yttrium-doped wurtzite AlN, 25% of cation sites, column-ordered along the c direction, stress-free, Al36Y12N48 cell, uniform polarization reversal through the layered hexagonal structure | r2SCAN+rVV10 | switched charge density along c divided by two (P_s) 112.4 μC/cm2 | mean anion displacement relative to the cations 1.120 angstrom | path-averaged Z* per anion -2.99 e
m-HfO₂, Sn_Hf-Vac_O complex, charge +1, spin 1/2, on the O site with 3 Hf at a mean 2.08 Å, about C1 symmetry, nucleus: Sn with 6 O at 2.07 to 2.33 Å, part of the defect and with the most spin | PBEsol on HSE06 geometries (remark: this charge is never the stable one) | N↑ − N↓ in the atom's Voronoi cell 0.360 electrons
gas-phase reaction Si(CH3)3(N(CH3)2) → SiH(CH3)3 + CH3NCH2 | r2SCAN+rVV10//PBE0-D3(BJ) (remark: not checked against measurements) | 298 K enthalpy of reaction 152.3 kJ/mol
Ni adatom on freestanding pristine 1H-WSe₂ monolayer, biaxially stretched by 4%, at the transition state for passing through | r2SCAN+rVV10 | ΔE_def(sheet) 1.73 eV
silylation channel of the gas-phase WF₆ + Si₂Cl₆ reaction leading to W(SiCl₃)F₅ + SiCl₃F | ωB97M-V//ωB97X-D3(BJ) (remark: not checked against measurements) | H(products) − H(reactants) at 298 K 19.0 kJ/mol | Gibbs free energy of reaction at 100 °C and 1 bar 7.4 kJ/mol | Gibbs free energy of reaction at 200 °C and 1 bar 4.4 kJ/mol | Gibbs free energy of reaction at 300 °C and 1 bar 1.6 kJ/mol | Gibbs free energy of reaction at 400 °C and 1 bar -1.3 kJ/mol
ligand-exchange pathway from MoBr₄ + Si₂H₆ to MoHBr₃ + SiH₃SiH₂Br in the gas phase | PW6B95-D3(BJ)//ωB97X-D3(BJ) (remark: not checked against measurements) | activation enthalpy at 298 K relative to the separated reactants on the triplet surface 79.8 kJ/mol
bare Mo(110), reaction C4H7O* + H2O → butanal + OH* at a full inhibitor layer of butanal (bound by butanal → C4H7O* + ½ H2; 5.9 per nm²), 1.54 nm² cell | r2SCAN+rVV10 (remark: the reference surface relaxed to a lower form) | Bader partial charge on the reacting C atom in the transition-state structure -0.19 e | Bader partial charge on the reacting H atom in the transition-state structure 0.48 e
methylated amorphous SiO₂ with 2.8 Si-CH₃/nm² and 1.4 OH/nm² (model of SiOCH), reaction PH2(tBu) → C4H10P* + H* (by P-H scission, with the H going to the surface's O, opening one of the surface's Si-O bonds; PH2(tBu) = (tert-butyl)phosphine), 1.45 nm² cell | r2SCAN+rVV10 (remark: this method missed its lab check on barriers; one patch of a glass that a learned potential made; the slab may have a lower form) | E_TS − E_IS, with the adsorbed state as initial state (IS) 2.98 eV | energy of the transition state with respect to the separated reactants 2.32 eV